Calculated properties

| crystal | theory | remark | result | observed |
|---|---|---|---|---|
| rhombohedral Sr2NI (10-11) deposited on orthorhombic ZnCl2 (110) | r2SCAN+rVV10 with HSE06 band edges | - | valence offset (film less substrate) 4.24 eV; conduction offset (film less substrate) 1.47 eV | - |
| F-43m InSb(100) on Pnnm CaBr2(010) | r2SCAN+rVV10 with HSE06 band edges | - | valence offset (film less substrate) 3.08 eV; conduction offset (film less substrate) -2.72 eV | - |
| tetragonal TeO2 (100) deposited on monoclinic Al2Ge2O7 (100) | r2SCAN+rVV10 with HSE06 band edges | - | valence offset (film less substrate) 0.77 eV; conduction offset (film less substrate) -0.76 eV | - |
| cubic LiBr (100) deposited on tetragonal BiOF (001) | r2SCAN+rVV10 with HSE06 band edges | - | valence offset (film less substrate) 1.40 eV | - |
| cubic Rb3AuO (100) deposited on cubic MgS (100) | r2SCAN+rVV10 with HSE06 band edges | - | valence offset (film less substrate) 0.81 eV; conduction offset (film less substrate) -2.05 eV | - |
| P-4m2 InGaAs2(100) [zincblende (110)] on Pnnm CaCl2(110) | r2SCAN+rVV10 with HSE06 band edges | - | valence offset (film less substrate) 3.41 eV; conduction offset (film less substrate) -3.08 eV | - |
| tetragonal CdSnAs2 (100) deposited on tetragonal InGaSb2 (001) [zincblende (100)], lattice match 3 | r2SCAN+rVV10 | not checked against measurements | valence offset (film less substrate) -0.46 eV; conduction offset (film less substrate) -0.31 eV | - |
| Fd-3m Si(110) on F-43m GaP(110) | HSE06 hybrid DFT | - | valence offset (film less substrate) 0.39 eV | the interface of Si with GaP: valence band offset 0.8 eV (Si's edge is the higher, no intralayer) |